Q: What does rev-vdW-DF2 give for the band of the torsion of OH bonded to Hf (the higher in wavenumber of 2 such; one mode per cell) at the reacting site after the step O-Hf(C5H5)(NMe2)(OH)* + H2O → O-Hf(C5H5)(OH)2* + HNMe2 (earlier: HfCp(NMe2)3 binds at O-H and loses NMe2 as HNMe2, then H2O replaces the grafted group's NMe2 with OH, releasing HNMe2) on α-cristobalite SiO$_{2}$(101) slab bearing 4.9 single silanols (≡Si-OH) per square nanometer of surface (1.6 nm² surface cell) (remark: such values missed their lab check in r2SCAN+rVV10; the product may have lower forms; less sure, as it couples to atoms that were held)?
A: The band position (harmonic approximation) is 522 cm-1.

Q: What does r2SCAN give for an In atom (bonded to 6 O; 3.53 Å from the defect) at an O vacancy (charge 0; the missing O was bonded to 3 Ga; nearest metals Ga at 1.4 Å, Ga at 1.8 Å, Ga at 2.2 Å, Ga at 3.4 Å and Ga at 3.4 Å) in amorphous oxide of In and Ga in the atomic ratio 1:5 (remark: not checked against measurements; a learned potential made the glass; with the core hole its sign may differ)?
A: The initial-state indium 1s core-electron binding energy minus its mean value in the film without defects is -0.44 eV and the initial-state contribution to the In 1s binding energy shift, referenced to the same atom with no defect present is -0.04 eV.

Q: What does rev-vdW-DF2 give for an ordered monolayer of the alcohol C4H10O (R-OH → RO* + ½ H2, R = butyl) on bare Cu(100) surface (remark: this kind of calculation missed its lab check)?
A: The optimal packing density among 3.94, 4.51 and 5.26 (lowest energy per molecule) is 4.51 molecules/nm².

Q: What does LAK on r²SCAN geometries give for an In atom (bonded to 5 O; 2.74 Å from the defect) at an O vacancy holding one H (charge -1; as H on metal; the missing O was bonded to 1 Ga and 3 Zn; nearest metals Zn at 1.6 Å, Zn at 1.8 Å, Ga at 1.9 Å, Zn at 2.0 Å and In at 3.4 Å) in InGaZnO$_{4}$ in the amorphous phase (remark: such values missed their lab check, which had only other elements; a learned potential made the glass; metals trap two of the electrons, and in HSE06 such forms are almost never as stable as charge +1)?
A: The QCC C_Q for In-115 is 217 MHz.

Task: estimate the r²SCAN with half a core hole result for an O atom (neighbours Zn at 1.98 Å (which has 4 O), In at 2.19 Å (5 O), In at 2.30 Å (4 O), In at 2.34 Å (6 O); 3.65 Å from the defect) at an O vacancy (charge 0; the missing O was bonded to 2 In and 2 Zn; nearest metals Zn at 1.5 Å, In at 1.9 Å, In at 2.0 Å, Zn at 2.9 Å and Zn at 3.5 Å) in amorphous In-Ga-Zn oxide (In:Ga:Zn = 5:1:3) (1 eV broadening, energy scale calibrated to ZnO's measured peak) (remark: not checked against measurements; a learned potential made the glass; the structure isn't a minimum in HSE06).
Answer: O K-edge absorption cross section at the 1st of 3 peaks 0.94 Mb, σ$_{peak}$ (O K-edge, 2nd of 3 peaks) 1.02 Mb and oxygen K-edge X-ray absorption cross section at peak 3 of 3 0.52 Mb

Q: What does rev-vdW-DF2 give for the band of the bend of OH bonded to three Mo (the higher in wavenumber of 2 such; one mode per cell) at the reacting site after the step H2O → OH* + H* (H2O dissociates at a bond to H) on clean Mo(110) surface (1.1 nm² surface cell) (remark: not checked against measurements; the product may have lower forms)?
A: The surface-normal component of the infrared intensity per cell is 0.1 km/mol.

Task: estimate the PBE0-D3(BJ)//ωB97X-D3(BJ) result for the gas-phase ligand-exchange reaction HfF$_{4}$ + SiCl(CH$_{3}$)$_{3}$ → HfClF$_{3}$ + SiF(CH$_{3}$)$_{3}$ (remark: not checked against measurements).
Answer: enthalpy barrier at 298 K with respect to the free reactants on the singlet potential energy surface 36.1 kJ/mol

Q: What does rev-vdW-DF2 give for the band of the Hf-O stretch of OH bonded to Hf (one mode per cell) at the reacting site before the step O-H* + SiH3(NSi2H6) → O-SiH3* + disilazane on hydroxylated monoclinic HfO2(-111), with 2.3 terminal OH and 2.3 bridging OH per nm² (1.3 nm² cell)?
A: The d$_{avg}$ of the bonds involved in the stretching mode is 2.050 Å.

Task: estimate the RPBE ΔSCF on r²SCAN+rVV10 geometries result for a Si atom (bonded to C and 3 Cl) of intact adsorbed SiMeCl3 on clean Rh(111) surface (1.01 nm⁻² coverage) (remark: its lab check passed, but had no case like this; at best metastable, as a reacted form is lower).
Answer: BE(Si 2p3/2) relative to the Fermi edge with single-line experimental calibration 102.65 eV

Q: What does PBEsol on r²SCAN geometries give for Sb on Ti's site in Ti3SiC2 in P63/mmc (the lowest of the inequivalent sites) (remark: not checked against measurements)?
A: The Sb impurity formation energy, referenced to bulk Sb and bulk Ti is 5.55 eV.

Task: estimate the HSE06 on r²SCAN geometries result for a Ga atom (bonded to 5 O; 2.43 Å from the defect) at an O vacancy (charge +2; the missing O was bonded to 1 In and 2 Ga; nearest metals In at 2.2 Å, Ga at 2.4 Å, Ga at 2.8 Å, Ga at 2.9 Å and Zn at 3.0 Å) in a-InGaZnO (In:Ga:Zn = 1:3:2) (remark: such values missed their lab check; a learned potential made the glass).
Answer: gallium-71 quadrupolar coupling C_Q 23.6 MHz

Q: What does r2SCAN give for an O atom (bonded to 2 Ga and 1 Zn; 2.82 Å from the defect) at an O vacancy holding one H (charge +1; as H on metal; the missing O was bonded to 2 Ga and 1 Zn; nearest metals Zn at 1.9 Å, Ga at 2.0 Å, Ga at 2.5 Å, Ga at 3.1 Å and Ga at 3.2 Å) in amorphous oxide of Ga and Zn in the atomic ratio 2:1 (remark: such values missed their lab check; a learned potential made the glass)?
A: The ¹⁷O quadrupole coupling constant (C_Q) is 5.61 MHz and the η$_{Q}$ is 0.38.

Q: What does HSE06 on r²SCAN geometries give for a Zn atom (bonded to 4 O; to 5 O without the defect; 2.87 Å from the defect) at interstitial H (charge -1; as H on metal; nearest metals Zn at 1.6 Å, Zn at 1.7 Å, Zn at 2.9 Å, Zn at 3.1 Å and Ga at 3.2 Å) in amorphous oxide of Ga and Zn in the atomic ratio 1:2 (remark: such values missed their lab check; a learned potential made the glass; usually not the lowest form at this charge)?
A: The ⁶⁷Zn quadrupole coupling C_Q (eQV_zz/h) is 9.8 MHz.

Task: estimate the G0W0@ωB97X-D3(BJ)//ωB97X-D3(BJ) result for gaseous InMeF2 (name: difluoro(methyl)indium) (remark: not checked against measurements).
Answer: ionization energy of occupied level 8, counted from the highest, degenerate levels grouped 25.8 eV, ionization energy of occupied level 9, counted from the highest, degenerate levels grouped 25.9 eV and ionization energy of occupied level 10, counted from the highest, degenerate levels grouped 34.6 eV

Q: What does DD-r²SCAN give for the Zn–O complex ($\mathrm{Zn_{Si}}$–$\mathrm{O_{i}}$) in c-elemental silicon (M$_{tot}$ = 0 μ_B at q = 0, M$_{tot}$ = 1 μ_B at q = -1, metastable state at q = 0) (remark: such values missed their lab check)?
A: The Franck–Condon relaxation energy in charge state 0 after a vertical transition from charge state -1 is 0.28 eV, the S (q = 0, from the q = -1 geometry) is 21, the effective harmonic phonon energy of the q = 0 potential energy curve in the 0/-1 configuration coordinate diagram is 13 meV, the Franck–Condon relaxation energy in charge state -1 after a vertical transition from charge state 0 is 0.33 eV, the S (q = -1, from the q = 0 geometry) is 21 and the effective harmonic phonon energy of the q = -1 potential energy curve in the 0/-1 configuration coordinate diagram is 16 meV.

Task: estimate the rev-vdW-DF2 result for HCOO adsorbed on Ir(111) precovered with 1.9 (EtCp) per nm² (1.61 nm² cell).
Answer: d(O_ads–Ir_surf), shortest 2.15 Å, d(O–C) in the adsorbate 1.27 Å and d(C–H) in the adsorbate 1.11 Å

Q: What does LDA give for polar orthorhombic HfO$_{2}$ (space group 29) with a cation-site Ce fraction of 12.5% ((111) film with ε$_{xx}$ = ε$_{yy}$ = +2% in the film plane, one Hf$_{28}$Ce$_{4}$O$_{64}$ SQS supercell, homogeneous reversal via space group Pbcm, O atoms traversing the cation planes) (remark: not checked against measurements)?
A: The polarization reversal barrier is 172.4 meV per formula unit, the energy of the switched state relative to the initial state, with the dopant sites unchanged is -7.5 meV per formula unit and the half the switched polarization along c is 74.3 μC/cm².

Task: estimate the PBEsol result for a perovskite SrZrO$_{3}$/BaZrO$_{3}$ (110) superlattice (cation planes per layer: 1 and 1 alternating, stress: 0, space group: P42/nmc, axes: pseudocubic, a ≤ b) (remark: the same calculation in PBEsol on the r2SCAN+rVV10 structure missed its lab check; its symmetry isn't settled).
Answer: optical relative permittivity parallel to a 4.81, optical dielectric constant along the b axis 4.81 and cc component of the high-frequency dielectric tensor ε$_{∞}$ 4.84

Task: estimate the PBEsol + non-self-consistent spin-orbit coupling on rescaled r²SCAN geometries result for a free-standing [100] nanowire (d = 1.17 nm) of AuAl$_{2}$ (purple gold) in Fm$\bar{3}$m (36 atoms per unit cell, composition Al$_{24}$Au$_{12}$, T = 300 K, transport along the wire axis) (remark: not checked against measurements; partly reconstructed from the ideal cut).
Answer: ballistic Landauer conductance 6.73 G₀, ballistic conductance per unit area 0.482 ×10¹⁵ S/m², per-area ballistic conductance ratio (G/A)/(G/A)_bulk 0.729 and conductivity relative to bulk at the same constant relaxation time 0.251

Q: What does r²SCAN+rVV10//rev-vdW-DF2 give for the reaction Mo(NH3)(PF3)5* → Mo(NH2)(PF3)5* + H* on Mo/N-terminated β-Mo2N(001) (remark: the same calculation in rev-vdW-DF2 missed its lab check)?
A: The forward activation barrier from the adsorbed reactant is 0.59 eV.

Task: estimate the HSE06 result for an Ag atom occupying a Zr lattice site (AgZr) in monoclinic zirconium oxide in P2$_{1}$/c (spin state with total moment 0 μB for defect charge +1 and 1 μB for defect charge 0) (remark: the same atoms are lower as another defect; the spin is unsure; one charge is never the lowest (negative U); the carrier changes its orbital on the way; one vibration describes it poorly; from an extrapolated curve; such barriers missed their lab check, and real ones can be far lower).
Answer: electron capture barrier E$_{b}$ (classical, CCD, initial charge state q = +1) 0.00 eV

Task: estimate the G0W0@ωB97X-D3(BJ)//ωB97X-D3(BJ) result for gaseous PMe2(OtBu) (name: (tert-butoxy)dimethylphosphine) (remark: not checked against measurements).
Answer: ionization energy of occupied level 16, counted from the highest, degenerate levels grouped 22.4 eV, ionization energy of occupied level 17, counted from the highest, degenerate levels grouped 23.4 eV, ionization energy of occupied level 18, counted from the highest, degenerate levels grouped 25.2 eV and ionization energy of occupied level 19, counted from the highest, degenerate levels grouped 31.0 eV

Task: estimate the r²SCAN+rVV10//rev-vdW-DF2 result for the surface step Co(CH$_{3}$N(CH$_{3}$)CH$_{2}$CHN(CH$_{3}$)CH$_{3}$)Cl$_{2}$* → CoCl$_{2}$* + CH$_{3}$N(CH$_{3}$)CH$_{2}$CHN(CH$_{3}$)CH$_{3}$* on the Co(0001) surface (remark: this method puts whole depositions too far uphill).
Answer: ΔE of reaction with adsorbates at infinite separation -0.49 eV

Task: estimate the PBEsol result for Zn at an interstitial site ($\mathrm{Zn_{i}}$) in zinc-blende indium(III) arsenide in F$\bar{4}$3m (net charge +2 e) (remark: the host's gap nearly or wholly closes in this functional).
Answer: Zn–As bond-stretching force constant (4 nearest As neighbours) 1.5 eV/Å² and Zn–In bond-stretching force constant (6 nearest In neighbours) 1.2 eV/Å²

Task: estimate the r²SCAN+rVV10 on rescaled rev-vdW-DF2 geometries result for Sc_Ni in FM Ni(111) (site depth 4.0 Å) (remark: the same calculation in rev-vdW-DF2 missed its lab check on pure metals).
Answer: E$_{sub}$ (Sc from Sc(s), Ni to FM Ni(s)) -0.60 eV

Task: estimate the harmonic transition-state theory on RPBE//rev-vdW-DF2 result for the reaction Ru(CO)4* → Ru(CO)3* + CO* on Ru/Si-terminated CsCl-type RuSi(110) precovered with 14.4 Si per nm² (0.97 nm² cell) (remark: an adsorbed state may be short-lived; may be too fast, as any rise to the separated fragments isn't counted).
Answer: log10 of the forward rate coefficient in s⁻¹ at 200 °C 5.6, log10 of the forward rate coefficient in s⁻¹ at 300 °C 6.7 and log10 of the forward rate coefficient in s⁻¹ at 400 °C 7.4

Q: What does binary-encounter-Bethe (BEB) theory on G0W0 levels//ωB97X-D3(BJ) give for gaseous TMCTS (name: 2,4,6,8-tetramethylcyclotetrasiloxane) (remark: this method missed its lab check)?
A: The maximum total EI cross section is 31.4 Å².

Q: What does transition-state theory on RPBE with r²SCAN+rVV10's prefactor give for a single C adatom on clean NiSi(010) (Pnma setting with b as the shortest axis) (remark: the same calculation in r2SCAN+rVV10 missed its lab check on barriers; probably depends on the cell's size; the thin slab distorts; the surface is metastable, as it has a lower form)?
A: The adatom hop rate per path along the easy diffusion direction at 25 °C is 0.10 s⁻¹, the adatom hop rate per path along the easy diffusion direction at 100 °C is 72 s⁻¹, the adatom hop rate per path along the easy diffusion direction at 250 °C is 130000 s⁻¹ and the adatom hop rate per path along the easy diffusion direction at 400 °C is 8.9e+06 s⁻¹.

Q: What does HSE06 on r²SCAN+rVV10 geometries give for wurtzite GaN with Li on 12.5% of the cation sites and P on 12.5% of the cation sites (stress-free, one quasi-random Ga36Li6P6N48 cell, lowest unconstrained path found for polarization reversal in 48 formula units) (remark: not checked against measurements)?
A: The polarization reversal barrier is 86.8 meV per formula unit.

Task: estimate the HSE06 on r²SCAN geometries result for the C vacancy at the Si core of the Frank partial of vacancy type in SiC in P63mc (4H polytype, Burgers vector 1/4[0001], line along ⟨11-20⟩, fault plane (0001), lowest core structure found, one defect per 12.3 Å of line) (remark: not checked against measurements).
Answer: Fermi level above the bulk VBM at which the defect in the bulk changes between charge states 0 and -2 2.74 eV

Q: What does HSE06 ΔSCF on r²SCAN+rVV10 geometries give for a Si atom (in C4H13N2Si; bonded to H and 2 N, and to O of the surface) of the adsorbed product of the step O-H* + SiH(NMe2)3 → O-SiH(NMe2)2* + HNMe2 on hydroxylated wurtzite ZnO(10$\bar{1}$0) with 3.0 terminal OH, 3.0 bridging OH and 3.0 H$_{2}$O per nm² (0.75 nm⁻² coverage) (remark: not checked against measurements; the product may have lower forms)?
A: The shift in Si 2p3/2 binding energy relative to Si bonded to H and 3 N in SiH(NMe2)3 gas is -0.39 eV.

Q: What does HSE06 give for a Ga vacancy near the interface of SiO$_{2}$ on polar Al$_{0.25}$Ga$_{0.75}$N (5.8 Å into the Al0.25Ga0.75N from interface 1, the metal face, (0001), of Al0.25Ga0.75N against SiO2, at a site bonded to 4 N, Fermi level at the VBM of Al0.25Ga0.75N, against α-Ga) (remark: one site in one model; a broken-symmetry spin state; a hybrid's energy for a metal is a doubtful reference; not checked against measurements)?
A: The E$_{form}$(q = +1) is 6.88 eV.